Ta2O5 (I41/amd), reaction: anode_Li by the RPA on a reaction (on r²SCAN's orbitals, with some energies from r²SCAN+rVV10) (remark: from its rivals) -> RPA-calculated mean Li half-cell voltage on discharge to 0.05 V 0.97 V
Zr2Sc7S11 (P-1), reaction: anode_Li by the RPA on a reaction (on r²SCAN's orbitals, with some energies from r²SCAN+rVV10) (remark: from its rivals) -> RPA-calculated mean Li half-cell voltage on discharge to 0.05 V 0.42 V
ScCuS2 (P3m1), reaction: anode_Li by the RPA on a reaction (on r²SCAN's orbitals) -> RPA-calculated mean Li half-cell voltage on discharge to 0.05 V 0.97 V